First-principles data

YLuO3 (yttrium lutetium oxide) [Pnma] (+3% (100) biaxial strain) was studied in r²SCAN, where its a-axis length equals 5.752 angstrom, its cell length b equals 8.514 angstrom, its lattice parameter c equals 5.752 angstrom, its D_calc equals 7.354 g/cm3, its ⟨d_NN⟩ equals 2.221 angstrom and its shortest Lu–neighbor distance in the first coordination shell equals 2.195 angstrom. Within r²SCAN, the Ni-Ag-In compound Ni7AgIn4 [Imm2] (pressure: 7.5 GPa) is found to have an a-axis length of 4.270 angstrom, a cell length b of 10.38 angstrom, a lattice parameter c of 7.412 angstrom, a D_calc of 9.883 g/cm3, a ⟨d_NN⟩ of 2.477 angstrom and a shortest Ni–neighbor distance in the first coordination shell of 2.379 angstrom. MgSn5Te6 [C2/m] was studied in HSE06, where its a-axis length equals 7.707 angstrom, its cell length b equals 13.35 angstrom, its lattice parameter c equals 7.723 angstrom, its D_calc equals 6.135 g/cm3, its ⟨d_NN⟩ equals 3.074 angstrom and its β (conventional cell) equals 109.5 deg. In the lab, unstrained WSi2 (I4/mmm) shows a density of 9.9 g/cm³ (300 K). Within r²SCAN, WSi2 (tungsten silicide) [Pnma] (-1.6% (001) biaxial strain) is found to have an a-axis length of 5.973 angstrom, a cell length b of 3.287 angstrom, a lattice parameter c of 8.413 angstrom, a D_calc of 9.652 g/cm3, a ⟨d_NN⟩ of 2.473 angstrom and a shortest Si–neighbor distance in the first coordination shell of 2.385 angstrom.